First-principles data

| Crystal | Space group | System | Theory | Remark | Result | experiment |
|---|---|---|---|---|---|---|
| Zr₂Mo intermetallic | C2/m | constrained to the Ti₂Mo lattice | GGA-PBEsol | - | EPC constant λ 1.239; electron MFP at 300 K 2.668 nm | - |
| MgHgSi2As4 | I-4 | - | r²SCAN | - | hole eff. mass (directional harmonic avg.) 0.230 mₑ | - |
| Hf₃Ta₃Sn₂ intermetallic | R32 | - | GGA-PBEsol | - | DOS within ~0.4 eV of EF 1.111 states/eV per atom; modulus of rigidity (Hill average) 25.22 GPa; polycrystalline Young's modulus (Hill) 71.35 GPa; largest normal-mode wavenumber at the simulation cell's Brillouin-zone center 204.6 cm^-1; E_mix (ref. Hf₃Sn and Ta₃Sn, both Pm-3n) 48.53 meV/atom; Poisson's ratio (Hill) 0.415 | - |
| magnesium mercury zinc selenide Mg₂HgZn₂Se₅ | R3m | uniaxial strain ε = +2% along [11-20] | r²SCAN | - | calculated bandgap 0.97 eV | - |
| Bi₂OS₂ | Cmc2₁ | - | LDA | - | enthalpy of formation -0.84 eV per atom | - |
| Cd₅MgSe₄Te₂ | P3m1 | - | r2SCAN-L | - | enthalpy of formation -0.74 eV per atom | - |
| K₂BeGeTe₄ | I-4 | (001)-plane biaxial strain: +2% | GGA-PBEsol | - | average volume per atom 33.1 Å3/atom | - |
| Fr2Na3I2Cl3 | Cm | - | GGA-PBEsol | - | average distance from I to its 2 nearest neighbors 3.066 Å; average distance from Cl to its 2 nearest neighbors 2.754 Å | - |
| Ta3W2Ru | P4/mmm | - | SevenNet-l3i5 (machine-learned potential) | - | enthalpy of formation -0.19 eV per atom | - |
| Ca3IrC4 | C2/m | - | GGA-PBEsol | - | enthalpy of formation -0.16 eV per atom | - |
| MoAu₈ intermetallic | I4/mmm | - | EAM (force field) | without LO-TO splitting | highest optical phonon frequency at Γ 142 cm^-1 | - |
| Co₉Al₂Ga intermetallic | Immm | - | SOGGA | - | DOS within ~0.4 eV of EF 1.184 states/eV per atom; spin polarization near the Fermi level -63.76 %; maximum atom-resolved spin moment 1.669 μB; E_mix (ref. Co₃Al and Co₃Ga, both Fm-3m) -1.122 meV/atom | - |
| CuAuAgIn | I-4m2 | on the lattice of PdAuAgIn | MACE-MPA-0 (machine-learned potential) | without LO-TO splitting | highest optical phonon frequency at Γ 134 cm^-1 | - |
| Zn6Te5S | Cm | - | PBEsol+D3 | - | calculated lowest direct band-gap energy E_dir 0.812 eV | - |
| orthorhombic Cu₂GeSe₃ | Imm2 | - | HSE12s | doubtful | calculated lowest direct band-gap energy E_dir 0.315 eV | band gap 0.78 eV (direct) |
| Zr₂S₄Br₃Cl | P1 | - | r2SCAN+D3(BJ) | - | D_calc 3.776 g cm⁻³; avg. NN distance rNN 2.409 Å; unit-cell edge length a 6.664 Å; unit-cell edge length b 6.839 Å; c 7.135 Å; mean distance between the zirconium site and the 8 closest atoms 2.666 Å | - |